Computed values

Ge0.59375Si0.40625/Si heterostructure on Si(110) by HSE06 with spin–orbit coupling → electron barrier from Ge0.59375Si0.40625 into Si -0.136 eV, hole barrier from Ge0.59375Si0.40625 into Si 0.643 eV, calculated band gap of Ge0.59375Si0.40625 0.616 eV, calculated band gap of Si 1.123 eV
Rh(001)–SrO(110) interface by r2SCAN+rVV10 with HSE06 band edges → n-type Schottky barrier 2.00 eV
film of hexagonal WN(0001) on HfO2(011) [Pbca] by r2SCAN+rVV10 → closest atomic contact across the interface 2.05 Å, interfacial dipole 2.31 eV
VCoSi contact on GaN(10-10) by r2SCAN with HSE06 band edges (remark: this method failed its lab check) → n-type Schottky barrier 0.81 eV, p-type Schottky barrier 2.35 eV
Pmmn Ag3Sn(001) on P42/mnm IrO2(110) by r2SCAN+rVV10 → work of separation W_sep 1.87 J m⁻², closest atomic contact across the interface 2.19 Å, contact potential -1.65 eV
Ge0.625Si0.375/Ge heterostructure on Ge(001) by HSE06 with spin–orbit coupling → electron barrier from Ge0.625Si0.375 into Ge 0.216 eV, hole barrier from Ge0.625Si0.375 into Ge -0.220 eV, calculated band gap of Ge0.625Si0.375 0.719 eV, calculated band gap of Ge 0.716 eV
orthorhombic NaAlF4(010)/antifluorite K2S(110) stack by r2SCAN+rVV10 with HSE06 band edges → hole barrier from NaAlF4 into K2S -5.50 eV, electron barrier from K2S into NaAlF4 0.43 eV
In0.25Al0.75As0.4375P0.5625/AlP0.375As0.625 heterostructure on GaAs(001) by HSE06 with spin–orbit coupling → electron barrier from In0.25Al0.75As0.4375P0.5625 into AlP0.375As0.625 -0.125 eV, hole barrier from In0.25Al0.75As0.4375P0.5625 into AlP0.375As0.625 0.044 eV, calculated band gap of In0.25Al0.75As0.4375P0.5625 2.017 eV, calculated band gap of AlP0.375As0.625 1.935 eV
film of orthorhombic ScAlN2(110) on cubic Fe(110) by r2SCAN+rVV10 (remark: an idealized interface; this method failed its lab check) → relaxed-ion inverse interface capacitance -0.9 m²/F, relaxed-ion EOT penalty -0.3 Å
Sn0.2Si0.8O2 on 4H-SiC by r2SCAN with hybrid band edges (remark: a learned potential made the glass; this method failed a lab check: barrier for electrons) → electron injection barrier 0.933 eV
trigonal SrMg2Sb2(0001)/cubic SiC2N4(111) stack by r2SCAN+rVV10 with HSE06 band edges → hole barrier from SrMg2Sb2 into SiC2N4 3.12 eV, electron barrier from SiC2N4 into SrMg2Sb2 -1.15 eV
film of orthorhombic Pd3B(010) on orthorhombic TaVO5(100) by r2SCAN+rVV10 → closest atomic contact across the interface 2.18 Å, interfacial dipole -1.61 eV
film of trigonal PtSe2(0001) on L12 NbRh3(100) by r2SCAN+rVV10 → work of separation W_sep 2.15 J m⁻², closest atomic contact across the interface 2.35 Å, contact potential 0.08 eV
Ni(001)–SrF2(111) interface by r2SCAN+rVV10 with HSE06 band edges → n-type Schottky barrier 3.64 eV
In0.3125Al0.1875Ga0.5N/Ga0.875In0.125N heterostructure on Ga0.875In0.125N(0001) by HSE06 with spin–orbit coupling (remark: this method failed a lab check: barrier for holes) → hole barrier from In0.3125Al0.1875Ga0.5N into Ga0.875In0.125N 0.086 eV
film of cubic AlP(110) on orthorhombic Sb2S3(100) by r2SCAN+rVV10 → work of separation W_sep 0.46 J m⁻², closest atomic contact across the interface 2.38 Å, interfacial dipole 0.69 eV